## elementary step Mo(NH$_2$)I$_3$* → MoI$_3$* + NH$_2$* on the Mo/N termination of β-Mo$_2$N(001)
optB88-vdW//rev-vdW-DF2 results
remark: this method puts whole depositions too far uphill; the program warned about an electronic state; close to its periodic image, so may depend on the cell's size
ΔE of reaction with adsorbates at infinite separation: 0.86 eV

## CH$_2$C(O)CHCO* fragmentation step giving CH$_2$C(CH)O* + CO* on an Ru(0001) slab
optB88-vdW//rev-vdW-DF2 results
remark: not checked against measurements
ΔE of reaction with adsorbates at infinite separation: -0.07 eV